Task: estimate the r2SCAN+rVV10 result for one NH3 molecule in amorphous SiO2 of low density (at one cell's bottleneck, in a ring of 9 Si and 9 O atoms, centred 2.58 Å from the nearest atom of the undisturbed glass, closest contact H to O 2.24 Å, at the transition state) (remark: the glass is a bond-switching model).
Answer: harmonic wavenumber ν̃ of the 7th highest guest mode in a rigid glass matrix 330 cm⁻¹, harmonic wavenumber ν̃ of the 8th highest guest mode in a rigid glass matrix 260 cm⁻¹, harmonic wavenumber ν̃ of the 9th highest guest mode in a rigid glass matrix 230 cm⁻¹ and harmonic wavenumber ν̃ of the 10th highest guest mode in a rigid glass matrix 130 cm⁻¹